First-principles data

When defect complex of Sn_Ga and F near the interface of amorphous HfO2 on amorphous InGaZnO4 (2.9 angstroms inside the InGaZnO4 (amorphous) from interface 1) is calculated with HISS (remark: one site in one model; its depth differs with its charge; not checked against measurements), the binding energy (positive if bound) relative to a free F atom (Fermi level at the VBM of amorphous InGaZnO4) is 1.05 eV, the binding energy (positive if bound) relative to a free F atom (Fermi level at mid-gap of amorphous InGaZnO4) is 2.83 eV and the binding energy (positive if bound) relative to a free F atom (Fermi level at the CBM of amorphous InGaZnO4) is 4.60 eV.

When a V_O–F pair near the Al2O3/GaN(0001) heterointerface (N-face (000-1) GaN/a-Al2O3 interface 2, 1.1 Å into the Al2O3) is calculated with r2SCAN (remark: one site in one model; not checked against measurements), the binding energy (positive if bound) relative to a free F atom (charge +1 before and after) is 7.16 eV.

When an O dangling bond (backed by one Si) with added F near the interface of SiO2 on Si(001) (4.0 angstroms inside the SiO2 (amorphous) from interface 1) is calculated with r2SCAN (remark: one site in one model; the site was built around H, so may be tight; a lower structure may be missing; the passivant doesn't stay bonded at the defect; the defect moves or rebonds away from this site; not checked against measurements), the binding energy (positive if bound) relative to a free F atom (charge -1 before and after) is 2.11 eV, the binding energy (positive if bound) relative to a free F atom (Fermi level at the VBM of Si) is 2.11 eV, the binding energy (positive if bound) relative to a free F atom (Fermi level at mid-gap of Si) is 2.23 eV and the binding energy (positive if bound) relative to a free F atom (Fermi level at the CBM of Si) is 2.60 eV.

When a Si dangling bond (backed by one Ge, one O and one Si) with added F near the interface of SiO2 on Si0.5Ge0.5(001) strained to Si (0.7 Å into the Si0.5Ge0.5 from interface 2) is calculated with HSE06 (remark: one site in one model; the site was built around H, so may be tight; a lower structure may be missing; not checked against measurements), the binding energy (positive if bound) relative to a free F atom (charge 0 before and after) is 5.60 eV, the binding energy (positive if bound) relative to a free F atom (Fermi level at the VBM of Si0.5Ge0.5) is 5.48 eV, the binding energy (positive if bound) relative to a free F atom (Fermi level at mid-gap of Si0.5Ge0.5) is 5.60 eV and the binding energy (positive if bound) relative to a free F atom (Fermi level at the CBM of Si0.5Ge0.5) is 5.60 eV.

We ran r2SCAN on a •N≡Si2Ga dangling bond with an added F, near the interface of Si3N4 on polar-face Al0.25Ga0.75N (1.1 Å on the a-Si3N4 side of interface 1, Al0.25Ga0.75N(0001) metal face) (remark: one site in one model; the site was built around H, so may be tight; a lower structure may be missing; the passivant doesn't stay bonded at the defect; the defect moves or rebonds away from this site; not checked against measurements) and found that its binding energy (positive if bound) relative to a free F atom (charge -1 before and after) is 1.62 eV, its binding energy (positive if bound) relative to a free F atom (Fermi level at mid-gap of Al0.25Ga0.75N) is 1.62 eV and its binding energy (positive if bound) relative to a free F atom (Fermi level at the CBM of Al0.25Ga0.75N) is 2.55 eV.

When an interfacial As dangling bond backed by three Ga, with F added, in HfO2/GaAs(110) (0.9 Å from interface 1 into the GaAs, whose upper (110) face abuts HfO2) is calculated with HSE06 (remark: one site in one model; the site was built around H, so may be tight; a lower structure may be missing; the passivant doesn't stay bonded at the defect; the defect moves or rebonds away from this site; not checked against measurements), the binding energy (positive if bound) relative to a free F atom (charge -1 before and after) is 3.87 eV, the binding energy (positive if bound) relative to a free F atom (Fermi level at the VBM of GaAs) is 4.07 eV, the binding energy (positive if bound) relative to a free F atom (Fermi level at mid-gap of GaAs) is 4.69 eV and the binding energy (positive if bound) relative to a free F atom (Fermi level at the CBM of GaAs) is 5.32 eV.

When V_O + F near the interface of a-La2O3 on a-SiO2 (6.1 angstroms inside the La2O3 (amorphous) from interface 1) is calculated with HISS (remark: one site in one model; a nearby site is lower; a lower state of another sort isn't counted; a lower structure may be missing; includes a wider rearrangement of the stack; not checked against measurements), the binding energy (positive if bound) relative to a free F atom (charge +2 before and after) is 4.62 eV and the binding energy (positive if bound) relative to a free F atom (Fermi level at mid-gap of amorphous La2O3) is 6.05 eV.

When a V_O–F pair near the orthorhombic Hf0.5Zr0.5O2(100)/amorphous SiO2 heterointerface (d = 1.8 Å from interface 2, in the o-Hf0.5Zr0.5O2 region) is calculated with r2SCAN (remark: one site in one model; not checked against measurements), the binding energy (positive if bound) relative to a free F atom (charge +1 before and after) is 7.08 eV, the binding energy (positive if bound) relative to a free F atom (Fermi level at the VBM of orthorhombic Hf0.5Zr0.5O2) is 4.03 eV, the binding energy (positive if bound) relative to a free F atom (Fermi level at mid-gap of orthorhombic Hf0.5Zr0.5O2) is 6.26 eV and the binding energy (positive if bound) relative to a free F atom (Fermi level at the CBM of orthorhombic Hf0.5Zr0.5O2) is 5.27 eV.

We ran HISS on a Si dangling-bond site (backing atoms Si, Si, O) with incorporated fluorine in the vicinity of the interface of HfSiO4 with (001)-oriented Si (0.6 Å from the bottom HfSiO4/Si(001) interface (interface 2), on the Si side) (remark: one site in one model; the site was built around H, so may be tight; a lower structure may be missing; not checked against measurements) and found that its binding energy (positive if bound) relative to a free F atom (charge 0 before and after) is 6.11 eV, its binding energy (positive if bound) relative to a free F atom (Fermi level at the VBM of Si) is 5.63 eV, its binding energy (positive if bound) relative to a free F atom (Fermi level at mid-gap of Si) is 6.11 eV and its binding energy (positive if bound) relative to a free F atom (Fermi level at the CBM of Si) is 6.11 eV.

When F at an O vacancy near the interface of SiO2 with the polar faces of 4H-SiC (2.6 Å inside the amorphous SiO2 layer from interface 1, which it forms with the Si face ((0001)) of 4H-SiC) is calculated with r2SCAN (remark: one site in one model; not checked against measurements), the binding energy (positive if bound) relative to a free F atom (Fermi level at the VBM of 4H-SiC) is 5.82 eV.

When V_O + F near the interface of a-HfO2 on a-SiO2 (2.7 angstroms inside the HfO2 (amorphous) from interface 1) is calculated with HSE06 (remark: one site in one model; includes a wider rearrangement of the stack; a lower structure may be missing; not checked against measurements), the binding energy (positive if bound) relative to a free F atom (Fermi level at the VBM of amorphous HfO2) is 2.51 eV and the binding energy (positive if bound) relative to a free F atom (Fermi level at mid-gap of amorphous HfO2) is 5.29 eV.

When the F-decorated dangling bond on an N atom bonded to two Ga and one Al near the interface between Al2O3 and the Al0.25Ga0.75N(0001) substrate (in the Al0.25Ga0.75N, 1.3 Å away from interface 2 with Al2O3, nitrogen face (000-1)) is calculated with HSE06 (remark: one site in one model; the site was built around H, so may be tight; a lower structure may be missing; the passivant doesn't stay bonded at the defect; the defect moves or rebonds away from this site; not checked against measurements), the binding energy (positive if bound) relative to a free F atom (charge -1 before and after) is 2.56 eV, the binding energy (positive if bound) relative to a free F atom (Fermi level at mid-gap of Al0.25Ga0.75N) is 2.56 eV and the binding energy (positive if bound) relative to a free F atom (Fermi level at the CBM of Al0.25Ga0.75N) is 4.24 eV.